Computed values

LuNi (I41/amd), elements: metals by DFT-r2SCAN (remark: another defect is cheaper) -> ΔE for the lowest-energy site swap of two unlike atoms 4.43 eV
MnSiTe3 (#162), elements: metals by DFT-r2SCAN -> ΔE for the lowest-energy site swap of two unlike atoms 1.63 eV
famatinite-type Cu3AsSe4 by DFT-r2SCAN -> ΔE for the lowest-energy site swap of two unlike atoms 1.18 eV
LaPt (#141), elements: metals by DFT-r2SCAN (remark: another defect is cheaper) -> ΔE for the lowest-energy site swap of two unlike atoms 5.46 eV